Computed values

r2SCAN meta-GGA predicts that Mo-doped rutile GeO2 (P42/mnm) with 2.08% of the Ge sites substituted (7.5×10²⁰ cm⁻³) (regularly spaced neutral dopants, constrained to the pristine r2SCAN cell, no SO coupling) (remark: not checked against measurements) has a percentage contribution of molybdenum to the conduction band minimum (CBM) of 0.3 % and an E_c(minority spin) − E_c(majority spin) of 0.007 eV.